{"compound": "Cu4GeS4", "space_group": "P2_1/c, no. 14", "method": "DFT-r2SCAN", "net magnetization [μB/atom]": 0.00}
{"compound": "Sr24As28Te27", "space_group": "Pm", "method": "r²SCAN+rVV10", "formation energy from the elements [eV/atom]": -1.21}
{"compound": "(110)-oriented CuCd2ZnS4 surface", "space_group": "I-42m, no. 121", "method": "DFT-r2SCAN", "surface energy σ [J m-2]": 0.45}
{"compound": "Cs5Cd4As2Te2I3", "space_group": "P4/mmm, no. 123", "method": "DFT-HSE06", "calculated bandgap energy [eV]": 2.03}
{"compound": "PoO(TeO3)", "space_group": "Pca2_1, no. 29", "method": "a fit to the RPA's screening (on r²SCAN's bands)", "screening parameter μ [Å⁻¹]": 1.32}
{"compound": "CoAu7As16", "space_group": "P1, no. 1", "method": "DFT-r2SCAN", "shear modulus G [GPa]": 31, "Young's modulus (Y) [GPa]": 80}
{"compound": "Zr2Ta2C3As", "space_group": "P6_3/mmc, no. 194", "method": "DFT-PBEsol", "bulk elastic modulus [GPa]": 239}
{"compound": "(110)-oriented yttrium zirconate pyrochlore surface", "method": "DFT-r2SCAN", "surface energy σ [J m-2]": 1.34}
{"compound": "La5Se4S4", "space_group": "I-4, no. 82", "method": "r²SCAN+rVV10", "remark": "the magnetic order is undecided", "net magnetization [μB/atom]": 0.08}
{"compound": "Ca2CdO3", "space_group": "Fddd, no. 70", "method": "DFT-r2SCAN", "net magnetization [μB/atom]": 0.00}
{"compound": "(100)-oriented Ba3Fe2TiO8 surface", "space_group": "P4/mmm, no. 123", "method": "r²SCAN+U", "surface energy σ [J m-2]": 0.98}
{"compound": "NaPt8Si6", "space_group": "P4/mmm", "method": "DFT-r2SCAN", "formation energy from the elements [eV/atom]": -0.68}
{"compound": "SrAgCuGeS4", "space_group": "I-4, no. 82", "method": "HSE06+D3", "net magnetization [μB/atom]": 0.00}
{"compound": "HgBe2Te3", "space_group": "I-4m2, no. 119", "system": "H interstitial defect (H(i))", "method": "the study of a defect in HSE06 (with r²SCAN+rVV10's lattice and size correction)", "HSE06 donor charge transition level below the conduction band minimum [eV]": 1.33, "HSE06 defect acceptor level above the VBM [eV]": 0.54, "HSE06 trap depth of the deepest defect level, relative to the nearest band edge [eV]": 0.54, "HSE06 formation energy of H_i⁺ at the VBM (H2 gas reference) [eV]": 1.41}
{"compound": "rhombohedral gallium fluoride", "method": "optB86b-vdW", "formation energy from the elements [eV/atom]": -2.70, "experiment": "formation enthalpy = -1163 kJ/mol (hexagonal)"}
{"compound": "GaS", "space_group": "P-3c1", "method": "DFT-HSE06", "calculated bandgap energy [eV]": 2.56, "experiment": "GaS (phase not stated): band gap = 2.5 eV (indirect, bulk)"}
{"compound": "KNaMgSnSe4", "space_group": "P-42c, no. 112", "method": "r²SCAN+rVV10", "formation energy from the elements [eV/atom]": -1.11}
{"compound": "KNi10Ge5", "space_group": "P4/mmm, no. 123", "method": "RPBE", "remark": "on (001)", "RPBE electric double-layer capacitance [μF/cm²]": 18.8, "PZC (RPBE) [V]": -3.03}
{"compound": "Li2ScHfN3", "space_group": "P2/m, no. 10", "method": "DFT-r2SCAN", "shear modulus G [GPa]": 136, "Young's modulus (Y) [GPa]": 317}
{"compound": "(010)-oriented CsCuThSe3 surface", "space_group": "Cmcm, no. 63", "method": "DFT-r2SCAN", "ionisation energy [eV]": 2.62}
{"compound": "(100)-oriented B20 osmium monosilicide surface", "method": "DFT-r2SCAN", "remark": "on (100), next to Os", "dissociative adsorption barrier of gas-phase CH4 (r2SCAN) [eV]": 0.06, "kinetic barrier to dissociation of surface-bound CH4 with the r2SCAN meta-GGA [eV]": 0.35, "energy of the CH4 dissociation transition state with the r2SCAN functional [eV]": 0.06, "E_ads(dissociated CH4, adjacent fragments, r2SCAN) [eV]": -0.24}
{"compound": "Bi2Zr5O13", "space_group": "P21/c", "system": "face: (1 7 -1)", "method": "r²SCAN, with faces that a learned potential relaxed and DFT didn't", "E_f (5 nm NP, from slabs relaxed by MLIP, not DFT) [eV/atom]": -2.995}
{"compound": "KZnHTe", "space_group": "P2_1/m, no. 11", "method": "r²SCAN+rVV10", "calculated smallest direct gap [eV]": 2.40}
{"compound": "Ti9SbS16", "space_group": "P-3m1, no. 164", "method": "DFT-r2SCAN", "shear modulus G [GPa]": 35, "Young's modulus (Y) [GPa]": 88}